Calculated properties

We ran rev-vdW-DF2 on the reaction Ru(cod)(CO)3* → Ru(cyclo[CCH2CH2CHCHCH2CH2CH])(CO)3* + H* on Ru(0001) precovered with 1.3 cod per nm² (1.59 nm² cell, cod: 1,5-cyclooctadiene) (remark: this method missed its lab check on clean surfaces' barriers; only an estimate, as no saddle converged) and found that its transition-state energy referenced to the vapour-phase reactant is -3.51 eV and its transition-state destabilisation relative to the clean surface, both energies referenced to the gas (positive = less stable) is 0.24 eV.
We ran optB88-vdW//rev-vdW-DF2 on the Cl dissociation step Mo((CH<sub>3</sub>)<sub>3</sub>CN)2Cl<sub>2</sub>* → Mo((CH<sub>3</sub>)<sub>3</sub>CN)2Cl* + Cl* on molybdenum(110) at an O precoverage of 11.4 nm⁻² (A = 1.75 nm²) (remark: the same calculation in rev-vdW-DF2 missed its lab check on clean surfaces' barriers; the layer has a lower arrangement that the search missed; the barrier may be too high, as the path starts above the reactants' lowest state; the layer rearranges into a higher form than its reference, and a lower one may exist) and found that its transition-state energy referenced to the vapour-phase reactant is -1.30 eV.